First-principles data

When a (10-10) slab of zinc telluride (thickness ~11 Å, S replacing the outermost Te atoms) is calculated with HSE06@PBE, the IP is 6.00 eV.
We ran PBE+D3 on ordered Ba0.5Sr0.5Si2 (C2221, #20) (remark: doubtful: it includes the strain energy of another functional's geometry) and found that its energy relative to the composition-weighted average of BaSi2 and SrSi2 in their P4332 forms is 1.82 meV atom⁻¹.